Computed values

| formula | symmetry | system | functional | remark | result |
|---|---|---|---|---|---|
| Ga2AlP2As | I4/mmm | - | GFN1-xTB (tight binding) | - | elastic constant C44 20.72 GPa; Poisson's ratio (Hill average) 0.339; longitudinal speed of sound in a polycrystal 5.078 km/s; transverse speed of sound in a polycrystal 2.507 km/s; elastic Debye temperature 319.6 K |
| RbCrSe2 | R-3m | spins up-down-up-down | PBEsol+SOC | - | magnetic moment 0.00 μB per atom |
| In2Se | P6_3/mmc, hexagonal | - | DFT (r2SCAN) | - | volume 28.0 Å³ per atom |
| Lu3In5 | Cmmm, orthorhombic | - | hybrid DFT (HSE06) | - | lowest optical phonon at the zone centre (negative if imaginary) 34.77 cm⁻¹ |
| Sc4AsSe3 | Cmmm | - | HLE17 | - | density of states within about 0.2 eV of the Fermi level 0.636 states/eV per atom |
| MgCd2Hg2Se5 | I-4m2, tetragonal | +1.6% biaxial strain in the (001) plane, other dimensions held | PET-OMAD-S (machine-learned potential) | - | energy relative to the unstrained cell 4.474 meV/atom; mean in-plane stress, positive in tension 1.553 GPa |
| YSc2Al2N5 | C2/m | -0.5% biaxial strain in the (001) plane | hybrid DFT (HSE06) | - | calculated smallest direct gap 2.274 eV |
| KLi2LaCl6 | R3, rhombohedral | - | PBEsol+D3(BJ) | doubtful: it includes the strain energy of another functional's geometry | formation energy -2.19 eV per atom |
| Ba2CdO3 | I4/mmm, tetragonal | on the lattice of Sr2CdO3 | vdW-DF-C09 | - | bulk modulus 161 GPa |
| CdSnSeTe | P6_3mc, hexagonal | - | LC-ωPBE | - | calculated band gap 4.58 eV |
| MgNbFeAl | F-43m | on the lattice of MgNbRuAl | hybrid DFT (HSE06) | doubtful | hole mass (harmonic mean over directions) 0.643 m_e |
| ZrMoSi2C4 | P3m1, trigonal | P3m1 order with 20% unlike pairs | DFT (r2SCAN) | - | volume 12.4 Å³ per atom |
| GaB4P4Sb | Imm2, orthorhombic | - | MACE-MPA-0 (machine-learned potential) | - | volume 14.4 Å³ per atom |
| Cs4Ag2AsBi | Amm2, orthorhombic | - | hybrid DFT (HSE06) | - | electron effective mass 0.23 electron masses |
| PtCu5Al | R3m, rhombohedral | - | hybrid DFT (HSE06) | - | calculated band gap 0.00 eV |
| C8H7SbO2 | P21 | - | HSE06+D3 | - | calculated smallest direct gap 3.395 eV |
| Ga3AsTe3 | R3m, rhombohedral | at 3 GPa | hybrid DFT (HSE06) | - | density of states within about 0.2 eV of the Fermi level 0.205 states/eV per atom |
| PrMo2Si2C | P4/mmm, tetragonal | -1.5% biaxial strain in the (001) plane | DFT (r2SCAN) | - | density of states within about 0.2 eV of the Fermi level 0.465 states/eV per atom; energy relative to the unstrained cell 10.41 meV/atom; mean in-plane stress, positive in tension -6.990 GPa |
| Ca3Hf2Te7 | I4/mmm, tetragonal | - | DFT (r2SCAN) | - | density of states within about 0.4 eV of the Fermi level 0.186 states/eV per atom |
| He | Fm-3m, cubic | - | HSE06+D3 | - | calculated band gap 20.48 eV |
| MoRh6Ga | P4/mmm, tetragonal | - | hybrid DFT (HSE06) | - | elastic constant C33 442.7 GPa; elastic constant C44 198.5 GPa; Poisson's ratio (Hill average) 0.271; longitudinal speed of sound in a polycrystal 6.332 km/s; transverse speed of sound in a polycrystal 3.551 km/s; elastic Debye temperature 491.9 K |
| CoNiSn | P-62m | - | hybrid DFT (HSE06) | - | formation energy 0.35 eV per atom |
| ScMn2Al4 | I4/mmm, tetragonal | - | r2SCAN+rVV10 | - | density of states within about 0.2 eV of the Fermi level 0.469 states/eV per atom; spin polarisation near the Fermi level -29.14 %; largest spin moment on one atom 2.958 μB |
| Mg2Y3Al | P-3m1, trigonal | - | SevenNet-l3i5 (machine-learned potential) | without LO-TO splitting | highest zone-center phonon 198 cm⁻¹ |